Calculated properties

Crystal	Space group	Method	Result
LiFeO6Cl	P312	r2SCAN	directional harmonic mean hole mass ⟨1/m$_{h}$*⟩⁻¹ 1.497 m_0; maximum local spin moment 1.663 μB
In$_{5}$GaP$_{4}$As$_{2}$	P3m1	r2SCAN	directional harmonic mean hole mass ⟨1/m$_{h}$*⟩⁻¹ 0.131 m_0
BaSr5SSe3Te2	Cm	PBEsol	directional harmonic mean hole mass ⟨1/m$_{h}$*⟩⁻¹ 0.407 m_0; Voigt–Reuss–Hill shear modulus 25.62 GPa; Young's modulus (Voigt–Reuss–Hill average) 63.74 GPa; highest Γ-point phonon frequency of the simulation cell 189.5 cm-1; mixing energy relative to Ba$_{6}$SSe$_{3}$Te$_{2}$ and Sr$_{6}$SSe$_{3}$Te$_{2}$ in the C2/m structure 0.542 meV per atom; Poisson's ratio from the Hill-averaged bulk and shear moduli 0.244
CdAsSe$_{3}$	R$\bar{3}$	r²SCAN+D3(BJ)	directional harmonic mean hole mass ⟨1/m$_{h}$*⟩⁻¹ 0.930 m_0